Computed values

[DFT (PBEsol)] PtIrNi2Si2 [P3m1] (remark: without LO-TO splitting): top optical phonon = 408 cm⁻¹
[DFT-LDA] PdGaSn [F-43m, No. 216]: lowest optical phonon at the zone centre (negative if imaginary) = 136.2 cm⁻¹
[AM05] ScC2 [P6/mmm, No. 191]: volume = 8.2 Å³ per atom
[DFT (PBEsol)] CuMg3Zn2 [Amm2]: energy of formation = -0.06 eV per atom
[HSE06 hybrid DFT] Zr2Nb2AlGa [Cmcm]: energy of formation = -0.44 eV per atom
[DFT (PBEsol)] Zr2N2Se [P63/mmc, No. 194], biaxial ε∥ = -0.5%, (0001) plane: volume = 14.9 Å³ per atom
[HSEsol] TiWPtAl3 [Amm2]: density of states within about 0.2 eV of the Fermi level = 0.207 states/eV per atom
[MS2] PbGeSi4 [P3m1, No. 156] (remark: doubtful: it includes the strain energy of another functional's geometry): energy of formation = 0.28 eV per atom
[HSE06+D3(BJ)] Ga2TeSe2 [Cm, No. 8]: calculated band gap = 0.95 eV
[r2SCAN+D4] Ba3MgO4 [Pm-3m]: volume = 19.0 Å³ per atom
[GW (G₀W₀@LDA)] 1T-HfS2 [P-3m1, No. 164], under uniaxial strain of -4.5% in the [11-20] direction, other dimensions fixed: calculated smallest direct gap = 2.452 eV
[LAK] Nb2VMn3Al6 [Imm2, No. 44] (remark: doubtful: it includes the strain energy of another functional's geometry): energy of formation = -0.07 eV per atom
[r2SCAN+SOC] HfMoN2 [P-6]: volume = 11.5 Å³ per atom
[DFT (PBEsol)] Al3Ga2PAs4 [Imm2], at 0.5 GPa (remark: without LO-TO splitting): top optical phonon = 418 cm⁻¹
[HSE12] Ca2AsPS6 [R3, No. 146], biaxial ε∥ = -1%, (0001) plane: calculated band gap = 3.80 eV
[DFT (PBEsol)] Rb2CaZnF6 [Fm-3m, No. 225]: lowest optical phonon at the zone centre (negative if imaginary) = 58.65 cm⁻¹, mean electronic relative permittivity = 2.346, long-wavelength refractive index (mean over directions) = 1.532, birefringence (extraordinary less ordinary index) = 0.000
[GFN1-xTB (tight binding)] Zr3SSe5 [P3m1, No. 156], +2% biaxial strain parallel to (0001), zero out-of-plane strain (remark: doubtful: it relaxed to a cell whose proportions differ from the given one's by over 8%): calculated band gap = 0.06 eV
[HSE06 hybrid DFT] Ba2SrRuO6 [I4/m, No. 87], biaxial ε∥ = -1.5%, (001) plane (remark: not the ground state; doubtful): calculated band gap = 0.74 eV
[DFT (PBEsol)] Cd2BeS2Te [I-4m2, No. 119]: hole mass (harmonic mean over directions) = 0.444 m_e, shear modulus (Hill average) = 17.64 GPa, Young's modulus (Hill average) = 48.30 GPa, elastic constant C11 = 94.96 GPa, elastic constant C12 = 35.13 GPa
[PET-OMat-S (machine-learned potential)] In5As3SO2 [Pmm2, No. 25], -1.6% uniaxial strain parallel to [100] (remark: without LO-TO splitting): top optical phonon = 470 cm⁻¹
[r2SCAN meta-GGA] TiNiGe [Pnma, No. 62], +2% uniaxial strain parallel to [010] (remark: without LO-TO splitting): top optical phonon = 306 cm⁻¹
[rVV10] W4Se3S3Te2 [P1, No. 1] (remark: doubtful: it relaxed to a cell whose proportions differ from the given one's by over 8%): energy of formation = -0.47 eV per atom
[HISS] LiAgGa2S4 [I-42m, No. 121], biaxial ε∥ = -1.2%, (001) plane: calculated band gap = 3.26 eV
[DFT (PBEsol)] BeZn3S4 [P-43m, No. 215]: mean electron mass = 0.23 electron masses
[r2SCAN meta-GGA] NbW5V2 [I4/mmm, No. 139]: density of states within about 0.2 eV of the Fermi level = 0.527 states/eV per atom
[TM] ZrNbAs [I4/mmm], +0.8% biaxial strain in the (001) plane: volume = 18.4 Å³ per atom
[r2SCAN meta-GGA] Ga2AlIn2As5 [R3m, No. 160], with the lattice vectors of Ga2AlIn2Sb5: lowest optical phonon at the zone centre (negative if imaginary) = 38.01 cm⁻¹
[r2SCAN meta-GGA] MoN2 [P-6m2] (remark: doubtful: two programs disagree under PBEsol): lattice thermal conductivity along the c axis at 300 K = 172.5 W/(m K)
[DFT (PBEsol)] Zn2ZrTi [P4mm, No. 99]: elastic Debye temperature = 348.1 K
[r2SCAN+rVV10] In4N2AsSb [Pmm2, No. 25]: density of states within about 0.2 eV of the Fermi level = 0.146 states/eV per atom
[HSE12+SOC] Na3TeF [Pm-3m, No. 221], -2.4% biaxial strain parallel to (001), zero out-of-plane strain (remark: without LO-TO splitting): top optical phonon = 279 cm⁻¹
[PET-OMat-S (machine-learned potential)] Cr7Ge [Pm-3, No. 200], biaxial ε∥ = +0.5%, (001) plane: volume = 11.9 Å³ per atom